bare W(110) surface, reaction AlMe3 → C3H8Al* + H* (by C-H scission; AlMe3 = trimethylaluminium) at a full inhibitor layer of butanethiol (bound by BuSH → C4H9S* + ½ H2; 6.1 per nm²), less one molecule per cell,, 1.48 nm² cell | r2SCAN+rVV10 (remark: the inhibitors move aside, over an unknown barrier; the reference layer relaxed to a lower form) | reacting C-H distance at the transition state 1.57 Å | reacting H-W distance at the transition state 1.91 Å | reacting C-W distance at the transition state 2.21 Å
bare Ru(10-10) surface, reaction Hf(NMe2)4 → C8H23HfN4* + H* (by C-H scission; Hf(NMe2)4 = tetrakis(dimethylamido)hafnium) at a full inhibitor layer of aniline (bound by aniline → C6H6N* + ½ H2; 3.3 per nm²), 0.92 nm² cell | r2SCAN+rVV10 (remark: an unconfirmed saddle; r2SCAN+rVV10's magnetism here may be an artefact; the inhibitors move aside, over an unknown barrier) | reacting C-H distance at the transition state 1.66 Å | reacting H-Ru distance at the transition state 2.74 Å | reacting C-Ru distance at the transition state 3.25 Å
bare Cu(111) surface, reaction Al(iBu)3 → C12H26Al* + H* (by C-H scission; Al(iBu)3 = triisobutylaluminium) at a full inhibitor layer of aniline (bound by aniline → C6H6N* + ½ H2; 5.4 per nm²), 1.48 nm² cell | r2SCAN+rVV10 (remark: a surface atom is drawn up, over an unknown barrier; an unconfirmed saddle) | reacting C-H distance at the transition state 1.59 Å | reacting H-Cu distance at the transition state 1.85 Å | reacting C-Cu distance at the transition state 3.35 Å